Computed values

1. Ti3Pt3Al2 (P63/mcm): r2SCAN real permittivity ε′ at 633 nm -1.3, imaginary permittivity ε″ at 633 nm 24
2. intermetallic ScHfNiRh (No. 216): r2SCAN real permittivity ε′ at 633 nm -1.2, imaginary permittivity ε″ at 633 nm 10
3. ordered Ti2In0.5Al0.5N (No. 187): r2SCAN real permittivity ε′ at 633 nm 6.4, imaginary permittivity ε″ at 633 nm 20
4. intermetallic TiNi9Al2 (No. 123): r2SCAN real permittivity ε′ at 633 nm -12, imaginary permittivity ε″ at 633 nm 33
5. Sc4NiRu2In (R-3m): r2SCAN real permittivity ε′ at 633 nm 2.0, imaginary permittivity ε″ at 633 nm 11
6. intermetallic LaPtAu (No. 44): r2SCAN real permittivity ε′ at 633 nm 4.3, imaginary permittivity ε″ at 633 nm 12
7. intermetallic Ta6MoPd (No. 139): r2SCAN real permittivity ε′ at 633 nm -5.8, imaginary permittivity ε″ at 633 nm 27
8. La8Si5Sb (No. 82): r2SCAN real permittivity ε′ at 633 nm 5.6, imaginary permittivity ε″ at 633 nm 14
9. lithium thorium palladium germanide LiThPdGe2 (No. 119): r2SCAN real permittivity ε′ at 633 nm 4.5, imaginary permittivity ε″ at 633 nm 18
10. intermetallic YPd6Sn4 (No. 187): r2SCAN real permittivity ε′ at 633 nm 1.9, imaginary permittivity ε″ at 633 nm 18
11. intermetallic Mg2PdSn2 (No. 12): r2SCAN real permittivity ε′ at 633 nm 2.6, imaginary permittivity ε″ at 633 nm 27
12. titanium indium carbide Ti2In2C (No. 166): r2SCAN real permittivity ε′ at 633 nm 3.0, imaginary permittivity ε″ at 633 nm 24
13. Sc3Ir2Si4 (C2/m): r2SCAN real permittivity ε′ at 633 nm 4.8, imaginary permittivity ε″ at 633 nm 18
14. palladium bismuth antimonide Pd5Bi2Sb2 (No. 12): r2SCAN real permittivity ε′ at 633 nm -8.0, imaginary permittivity ε″ at 633 nm 22
15. Ca3Ag2Ga7 (R-3m): r2SCAN real permittivity ε′ at 633 nm -10, imaginary permittivity ε″ at 633 nm 19
16. Y4SnS2 (Cmcm): r²SCAN+rVV10 real permittivity ε′ at 633 nm 3.9, imaginary permittivity ε″ at 633 nm 11
17. intermetallic La3RhAl (No. 12): r2SCAN real permittivity ε′ at 633 nm -3.4, imaginary permittivity ε″ at 633 nm 21
18. AuSn6Se3S2 (C2/m): r²SCAN+rVV10 real permittivity ε′ at 633 nm -0.15, imaginary permittivity ε″ at 633 nm 23
19. calcium nickel silicide CaNi4Si4 (No. 87): r2SCAN real permittivity ε′ at 633 nm 15, imaginary permittivity ε″ at 633 nm 22
20. ScNi3Ge2 (P63/mmc): r2SCAN real permittivity ε′ at 633 nm -3.7, imaginary permittivity ε″ at 633 nm 14
21. intermetallic La3Pd3Au2 (No. 189): r2SCAN real permittivity ε′ at 633 nm 1.5, imaginary permittivity ε″ at 633 nm 10
22. intermetallic Sc2RuIrGa4 (No. 38): r2SCAN real permittivity ε′ at 633 nm -1.9, imaginary permittivity ε″ at 633 nm 14
23. intermetallic Sr4PtAg (No. 123): r2SCAN real permittivity ε′ at 633 nm -13, imaginary permittivity ε″ at 633 nm 11
24. intermetallic ZrCu4Zn5 (No. 123): r2SCAN real permittivity ε′ at 633 nm -11, imaginary permittivity ε″ at 633 nm 6.5